Calculated properties

monoclinic Ni₃Pt₄Pd₂Fe₃ (space group P2/m) by EAM (force field) => G_Hill 54.21 GPa, Hill-averaged Young's modulus 149.2 GPa, Poisson's ratio νH in the Hill approximation 0.377, polycrystalline longitudinal elastic wave velocity vl 4.357 km s⁻¹, shear sound speed (polycrystalline) 1.938 km s⁻¹, elastic Debye temperature θD 278.2 K
orthorhombic SnGe₂ (space group C222₁) by PBEsol => G_Hill 35.83 GPa, Hill-averaged Young's modulus 87.07 GPa, Poisson's ratio νH in the Hill approximation 0.215, hardness (Vickers, empirical estimate) 5.410 GPa, polycrystalline longitudinal elastic wave velocity vl 3.979 km s⁻¹, shear sound speed (polycrystalline) 2.397 km s⁻¹
rhombohedral Hg₃Cd₅Se₆Te₂ (space group R3m) by PET-MAD-S 1.6 (machine-learned potential) => G_Hill 14.17 GPa, Hill-averaged Young's modulus 38.42 GPa, elastic tensor component C11 68.28 GPa, elastic tensor component C12 34.73 GPa, elastic tensor component C13 29.81 GPa, elastic tensor component C33 72.89 GPa
orthorhombic Ga₄AuPdSc₂ (space group Amm2) by MACE-MPA-0 (machine-learned potential) => G_Hill 42.65 GPa, Hill-averaged Young's modulus 112.3 GPa, Poisson's ratio νH in the Hill approximation 0.316, polycrystalline longitudinal elastic wave velocity vl 4.476 km s⁻¹, shear sound speed (polycrystalline) 2.320 km s⁻¹, elastic Debye temperature θD 297.2 K
orthorhombic WSnBa₂S₆ (space group Pmn2₁) by SevenNet-l3i5 (machine-learned potential) (remark: doubtful: it relaxed to a cell whose proportions differ from the given one's by over 8%) => G_Hill 14.39 GPa, Hill-averaged Young's modulus 38.10 GPa, Poisson's ratio νH in the Hill approximation 0.324, polycrystalline longitudinal elastic wave velocity vl 3.329 km s⁻¹, shear sound speed (polycrystalline) 1.698 km s⁻¹, elastic Debye temperature θD 192.2 K
tetragonal strontium orthosilicate (space group I4/mmm) by MACE-MPA-0 (machine-learned potential) => G_Hill 82.57 GPa, Hill-averaged Young's modulus 204.2 GPa, elastic tensor component C11 207.5 GPa, elastic tensor component C12 86.83 GPa, elastic tensor component C13 88.03 GPa, elastic tensor component C33 221.5 GPa
Sc3Zn4 (space group I4/mmm) by MACE-MPA-0 (machine-learned potential) => G_Hill 35.76 GPa, Hill-averaged Young's modulus 90.84 GPa, elastic tensor component C11 98.70 GPa, elastic tensor component C12 36.54 GPa, elastic tensor component C13 56.33 GPa, elastic tensor component C33 101.2 GPa
tetragonal GaCu₈ (space group I4/mmm) by GFN1-xTB (tight binding) => G_Hill 8.57 GPa, Hill-averaged Young's modulus 24.54 GPa, elastic tensor component C11 66.16 GPa, elastic tensor component C12 53.83 GPa, elastic tensor component C13 58.84 GPa, elastic tensor component C33 69.46 GPa